Computed values

DFT (r2SCAN) gives K<sub>4</sub>As<sub>2</sub>Se<sub>5</sub> (space group Cm) a theoretical density of 2.95 g/cm^3, a formation energy with respect to competing phases of 115 meV/atom and a cohesive energy (E<sub>coh</sub>) of 2.83 eV per atom.

r²SCAN+rVV10 predicts that Sc2Se2S (space group Fddd) (no spin) has a theoretical density of 4.07 g/cm^3 and a cohesive energy (E<sub>coh</sub>) of 5.43 eV per atom.

DFT (r2SCAN) predicts that In<sub>4</sub>Se<sub>3</sub> (space group Pnnm) has a theoretical density of 5.77 g/cm^3, a formation energy with respect to competing phases of 18 meV/atom and a cohesive energy (E<sub>coh</sub>) of 3.02 eV per atom.

DFT (r2SCAN) predicts that antifluorite Na<sub>2</sub>S (space group Fm-3m) has a theoretical density of 1.89 g/cm^3, a formation energy with respect to competing phases of -608 meV/atom and a cohesive energy (E<sub>coh</sub>) of 2.98 eV per atom. Experiment gives Na2S (Fm-3m) a density of 1.856 g/cm³ (C1) and a cohesive energy of 208 kcal/mol (298 K).

r²SCAN+U gives cuprite Cu<sub>2</sub>O (spin polarization neglected) a theoretical density of 6.21 g/cm^3. When Cu2O (cubic, Pn-3m) is measured, the density is 6 g/cm³ (298 K).

DFT (r2SCAN) predicts that Ta<sub>2</sub>C (space group R-3m) has a theoretical density of 14.87 g/cm^3, a cohesive energy (E<sub>coh</sub>) of 8.37 eV per atom and an electronic DOS g(E<sub>F</sub>) of 0.602 per eV per atom. As measured, Ta2C (P-3m1) has a density of 15.1 g/cm³ (298 K). As measured, Ta2C (hexagonal) has a cohesive energy of 8.58 eV per atom (atomization energy from thermochemical data at 298 K).

r²SCAN+rVV10 predicts that LuTa3O9 (space group P21/m) has a theoretical density of 9.13 g/cm^3, a formation energy with respect to competing phases of 5 meV/atom and a cohesive energy (E<sub>coh</sub>) of 7.54 eV per atom.

DFT (r2SCAN) predicts that Zr3Ru3SiP2 (space group P-62m) has a theoretical density of 7.99 g/cm^3, a formation energy with respect to competing phases of -41 meV/atom, a cohesive energy (E<sub>coh</sub>) of 6.45 eV per atom and an electronic DOS g(E<sub>F</sub>) of 0.47 per eV per atom.

DFT (r2SCAN) predicts that TiNb2AlC2 (space group P63/mmc) has a theoretical density of 6.03 g/cm^3, a cohesive energy (E<sub>coh</sub>) of 6.82 eV per atom and an electronic DOS g(E<sub>F</sub>) of 0.25 per eV per atom.

r²SCAN+rVV10 gives MoSi2-type Zr<sub>2</sub>Pd a theoretical density of 8.07 g/cm^3, a formation energy with respect to competing phases of -38 meV/atom, a cohesive energy (E<sub>coh</sub>) of 5.96 eV per atom and an electronic DOS g(E<sub>F</sub>) of 0.60 per eV per atom. Experiment gives Zr2Pd (amorphous) a density of 7.97 g/cm³ (melt-spun metallic glass, nominal composition).

DFT (r2SCAN) predicts that ReRu6Ga5 (space group Cmmm) has a theoretical density of 11.59 g/cm^3, a formation energy with respect to competing phases of 24 meV/atom, a cohesive energy (E<sub>coh</sub>) of 5.24 eV per atom and an electronic DOS g(E<sub>F</sub>) of 0.31 per eV per atom.

r²SCAN0 gives Ba<sub>23</sub>Sr<sub>8</sub>AgO<sub>32</sub> (space group P4/mmm) a theoretical density of 5.86 g/cm^3 and a formation energy with respect to competing phases of 62 meV/atom.